Task: estimate the derived from HSE06, and from the study of a defect (r2SCAN, against HSE06's band edges) result for Ga incorporated on the Ge sublattice in CsGeOF (Pna21, No. 33).
Answer: distance of the dopant's acceptor level from the nearer band edge 1.89 eV

Task: estimate the derived from HSE06, and from the study of a defect (r2SCAN, against HSE06's band edges, with one trapped carrier's self-interaction removed) result for Be incorporated on the Al sublattice in Cs3RbTlAl3S8 (C2, No. 5).
Answer: distance of the dopant's acceptor level from the nearer band edge 1.43 eV